HfPu$_2$K$_3$Se$_6$ [C2/m]
functional: r2SCAN+rVV10
N(E$_F$): 0.58 per eV per atom

ZrBr$_2$Cl$_2$ [P2/c]
functional: r2SCAN+rVV10
enthalpy of formation: -1.87 eV atom⁻¹

Ga$_2$ZnPtCa [Imm2]
functional: r2SCAN
G: 25.3 GPa
Young's modulus (Y): 68.7 GPa
Poisson's ratio: 0.36
volumetric mass density: 7.68 g/cm3
bulk modulus B: 79.0 GPa
universal anisotropy: 0.45

PdPt [Pmmn]
functional: r2SCAN
plasma energy ħω_p: 6.51 eV
Fermi velocity v$_F$ (rms): 4.20 ×10⁵ m/s
ρλ: 6.11 ×10⁻¹⁶ Ω m²
min. plasma freq.: 6.31 eV
highest plasma frequency ω$_p$ in any direction: 6.71 eV
product of resistivity and electron mean free path along the most favourable axis: 5.70 ×10⁻¹⁶ Ω m²